monoclinic W2YbKO8 was studied in optB86b-vdW, where its volume per atom equals 13 Å3/atom.
orthorhombic AlGdO3 was studied in optB86b-vdW, where its elastic constant C33 equals 370 GPa, its elastic constant C44 equals 136 GPa and its elastic constant C66 equals 150 GPa.